Calculated properties

| formula | symmetry | case | functional | remark | diagonal element of the isotropic on-site force-constant matrix of Cr [eV/Å²] |
|---|---|---|---|---|---|
| zinc blende boron phosphide | F-43m | chromium incorporated on the boron sublattice (CrB), charge state +1, 2 unpaired electrons | GGA-PBEsol | from a small supercell, whose images affect the defect strongly | 18.8 |